| Formula | Space group | Case | Method | Surface energy [J/m2] |
|---|---|---|---|---|
| CsCl-type CaPd | Pm-3m | (111) surface, ending in half a plane of Pd over Ca | r²SCAN | 0.90 |
| lutetium pyrosilicate (Lu2Si2O7) | P43212, tetragonal | (1 0 1) slab, top layer O, then O | r²SCAN | 1.45 |
| Bi2GaLa7N2 | I4/mmm, tetragonal | (1 0 3) slab, top layer half a plane of La, then Bi | r2SCAN+rVV10 | 1.11 |
| Cu2HfTe3 | C2/m | (40-1) surface, ending in Te over Cu | r²SCAN | 0.23 |
| silicon triboride (SiB3) | Imma, orthorhombic | (1 1 0) slab, top layer half a plane of B, then Si and 2 B | r²SCAN | 2.05 |
| Ga4Pt2ScY | Amm2, orthorhombic | (1 0 0) slab, top layer half a plane of YPt, then Ga | r²SCAN | 1.66 |
| BiInO3 | C2/c | (111) surface, ending in half a plane of O over Bi | r²SCAN | 0.79 |
| GdOSn | P4/nmm, tetragonal | (1 0 0) slab, top layer half a plane of GdOSn, then GdOSn | r²SCAN | 0.94 |